Computed values

crystal, symmetry, system, theory, result, measured
Bi3AlS6, R3m, -, TASK, direction-averaged hole mass m_h (harmonic mean) 0.668 m₀, -
B3NP2, Imm2, "+3% [010] uniaxial strain, lateral dimensions fixed", DFT (LDA), strain energy E_s 13.12 meV per atom; uniaxial stress (tension positive) 14.47 GPa, -
TiNbW2N4, Amm2, -, DFT (PBEsol), incompressibility 362 GPa, -
FeMn4, I4/m, pressurized to 8 GPa, MS-B86bl, DOS near E_F (about ±0.4 eV) 0.929 states/eV per atom; maximum spin magnetic moment on a single atom 1.955 Bohr magnetons, -
Co2AgSn4, R-3m, -, DFT (PBEsol), calculated E_gap 0.00 eV, -
β′-MoO3, P21/c, -1% biaxial strain in the (001) plane, DFT (r2SCAN), wavenumber of the lowest-lying optical phonon at the Brillouin zone centre (negative if imaginary) 62.18 cm⁻¹; average high-frequency dielectric constant 5.478; direction-averaged n(0) 2.340, "unstrained MoO3 (Pnma): electronic permittivity 5.31, refractive index 2.3"
CGe2Pb3Si2, Cm, -, TPSS, DOS near E_F (about ±0.4 eV) 0.163 states/eV per atom, -
TiPt4Al, Cmmm, -, optB86b-vdW, DOS near E_F (about ±0.2 eV) 0.440 states/eV per atom, -